First-principles data

We ran r2SCAN+rVV10 on trigonal BaLa₂O₄ (#156) and found that its density ρ is 6.46 g/cm^3, its energy above the convex hull of competing phases is 37 meV atom⁻¹ and its cohesive energy is 6.61 eV/atom.
When Li15W4O20 (P-1) is calculated with r2SCAN+U, the density ρ is 5.37 g/cm^3 and the energy above the convex hull of competing phases is 40 meV atom⁻¹.
When orthorhombic MgMoO₄ (magnesium molybdate) (#63) is calculated with r²SCAN, the density ρ is 3.90 g/cm^3, the energy above the convex hull of competing phases is 8 meV atom⁻¹ and the cohesive energy is 5.60 eV/atom.
We ran GGA-PBEsol on hexagonal IrZn (#187) and found that its density ρ is 15.64 g/cm^3, its energy above the convex hull of competing phases is 15 meV atom⁻¹ and its density of states at the Fermi energy is 0.51 per eV per atom.
We ran r²SCAN on orthorhombic As₂HgMg₂ (#73) and found that its density ρ is 5.43 g/cm^3, its energy above the convex hull of competing phases is 97 meV atom⁻¹ and its cohesive energy is 2.36 eV/atom.
When orthorhombic Hf₈P₄SSi₅ (#63) is calculated with r²SCAN, the density ρ is 9.23 g/cm^3, the energy above the convex hull of competing phases is 61 meV atom⁻¹, the cohesive energy is 6.11 eV/atom and the density of states at the Fermi energy is 0.33 per eV per atom.
We ran GGA-PBEsol on monoclinic BaBi₄Hf₄O₁₈Rb₆ (#10) and found that its density ρ is 6.83 g/cm^3 and its energy above the convex hull of competing phases is 53 meV atom⁻¹.
We ran r²SCAN on monoclinic CaO₄Sb₂ (#11) and found that its density ρ is 4.82 g/cm^3.
When rhombohedral C₆Sn₄Ta₃Ti₆ (#166) is calculated with r²SCAN, the density ρ is 8.54 g/cm^3, the energy above the convex hull of competing phases is 8 meV atom⁻¹, the cohesive energy is 6.58 eV/atom and the density of states at the Fermi energy is 0.35 per eV per atom.
We ran r²SCAN on orthorhombic AsPdPt₂ (#63) and found that its density ρ is 14.39 g/cm^3, its energy above the convex hull of competing phases is 62 meV atom⁻¹, its cohesive energy is 4.80 eV/atom and its density of states at the Fermi energy is 0.41 per eV per atom.
When TiNi6Si (Fm-3m) is calculated with r²SCAN, the density ρ is 8.17 g/cm^3, the energy above the convex hull of competing phases is 48 meV atom⁻¹, the cohesive energy is 5.06 eV/atom and the density of states at the Fermi energy is 0.25 per eV per atom.
When orthorhombic BiGaO₈Sn₂ (#71) is calculated with r²SCAN, the density ρ is 7.46 g/cm^3, the energy above the convex hull of competing phases is 47 meV atom⁻¹ and the cohesive energy is 4.47 eV/atom.
We ran r²SCAN on triclinic Mg₅N₇W₂ (#2) and found that its density ρ is 6.95 g/cm^3, its energy above the convex hull of competing phases is 138 meV atom⁻¹, its cohesive energy is 5.08 eV/atom and its density of states at the Fermi energy is 0.23 per eV per atom.
We ran r²SCAN on orthorhombic InNaTe (#63) and found that its density ρ is 4.59 g/cm^3, its energy above the convex hull of competing phases is 3 meV atom⁻¹ and its cohesive energy is 2.65 eV/atom.
When monoclinic CuGa₂Ge₄O₁₂ (#5) is calculated with r2SCAN+U+rVV10, the density ρ is 4.95 g/cm^3.
We ran r²SCAN on trigonal N₃Na₂O₆Zr₆ (#162) and found that its density ρ is 5.50 g/cm^3, its energy above the convex hull of competing phases is 77 meV atom⁻¹, its cohesive energy is 6.59 eV/atom and its density of states at the Fermi energy is 0.21 per eV per atom.
We ran r²SCAN on NaTaWS4 (Pmmn) and found that its density ρ is 6.25 g/cm^3, its energy above the convex hull of competing phases is -19 meV atom⁻¹ and its cohesive energy is 5.32 eV/atom.
We ran r²SCAN on W9Si18N36F (P-6m2) and found that its density ρ is 6.43 g/cm^3, its energy above the convex hull of competing phases is 33 meV atom⁻¹, its cohesive energy is 6.25 eV/atom and its density of states at the Fermi energy is 0.04 per eV per atom.
We ran HSE06 on BiMg8RhSn14O40 (Pm) and found that its density ρ is 5.64 g/cm^3.
When tetragonal BaPdSe₄Sn (#140) is calculated with r²SCAN, the density ρ is 5.47 g/cm^3, the cohesive energy is 3.27 eV/atom and the density of states at the Fermi energy is 0.586 per eV per atom.
We ran OFR2 on orthorhombic Mo₂Si₆V (#71) and found that its density ρ is 5.81 g/cm^3 and its density of states at the Fermi energy is 0.32 per eV per atom.
When cubic Au₂₇Li₂₆Y (#221) is calculated with r²SCAN, the density ρ is 11.23 g/cm^3, the energy above the convex hull of competing phases is 10 meV atom⁻¹, the cohesive energy is 3.09 eV/atom and the density of states at the Fermi energy is 0.25 per eV per atom.
When rhombohedral AlNaTe₂ (#146) is calculated with r2SCAN+rVV10, the density ρ is 3.38 g/cm^3, the energy above the convex hull of competing phases is 91 meV atom⁻¹ and the cohesive energy is 3.19 eV/atom.
We ran r²SCAN on hexagonal YAl₂ (yttrium dialuminide) (#194) and found that its density ρ is 3.92 g/cm^3, its energy above the convex hull of competing phases is 8 meV atom⁻¹, its cohesive energy is 4.34 eV/atom and its density of states at the Fermi energy is 0.49 per eV per atom. As measured, YAl2 (Fd-3m) has a density of 3.933 g/cm³ (X-ray density).